Simulation summary

formula & method & remark & result \\
\hline
59.5HfO$_{2}$·32.4TiO$_{2}$·8.1Y$_{2}$O$_{3}$ glass & r2SCAN+rVV10 & a learned potential made the glass; this method failed its lab check; its conductivities tend to be low & Allen–Feldman thermal conductivity κ$_{AF}$ at T = 100 K 0.406 W/m·K; Allen–Feldman thermal conductivity κ$_{AF}$ at T = 150 K 0.574 W/m·K; Allen–Feldman thermal conductivity κ$_{AF}$ at T = 200 K 0.703 W/m·K; Allen–Feldman thermal conductivity κ$_{AF}$ at T = 250 K 0.797 W/m·K; Allen–Feldman thermal conductivity κ$_{AF}$ at T = 400 K 0.951 W/m·K; Allen–Feldman thermal conductivity κ$_{AF}$ at T = 500 K 0.999 W/m·K \\
amorphous Ge38As15S47 & DFT-HSE06 & a learned potential made the glass & calculated electronic band gap ignoring tail states 2.168 eV \\
Sb$_{48}$Te$_{29}$Se$_{23}$ glass & r2SCAN+rVV10 & a learned potential made the glass & density 5.71 g/cc \\
Al$_{0.63}$Hf$_{0.15}$Zr$_{0.15}$Y$_{0.07}$O$_{0.825}$N$_{0.55}$ glass & r2SCAN+rVV10 & a learned potential made the glass & specific heat capacity in the harmonic approximation at 500 K 0.597 kJ/(kg K); specific heat capacity in the harmonic approximation at 600 K 0.624 kJ/(kg K) \\